DFT results

At the PBEsol on HSE06 geometries level, a defect pair of Cl on the C site and a C-site vacancy in 4H-SiC (P63mc) (4H polytype, charge +2, spin 1/2, on the quasi-cubic site of C and the quasi-cubic site of C, about C1 symmetry, nucleus: Si with 2 C at 2.01 to 2.04 Å and 3 Si at 2.30 to 2.65 Å, 2.65 Å from the atom with the most spin) (remark: the isotropic part lacks core polarization) shows an isotropic HFCC of ²⁹Si of 31.9 MHz and a ²⁹Si anisotropic HFCC A_aniso (A∥ = A_iso + 2A_aniso) of -7.55 MHz.
At the DFT-HSE06 level, Ge on the N site in β-Si3N4 (charge +2, spin 1/2, on the N site with 3 Si at a mean 1.73 Å, about C1 symmetry, nucleus: Si with 3 N at 1.70 to 1.71 Å and 1 Ge at 2.23 Å, 2.23 Å from the atom with the most spin) (remark: this charge is never the stable one; the isotropic part lacks core polarization) shows an isotropic HFCC of ²⁹Si of -13.6 MHz and a ²⁹Si anisotropic HFCC A_aniso (A∥ = A_iso + 2A_aniso) of -4.40 MHz.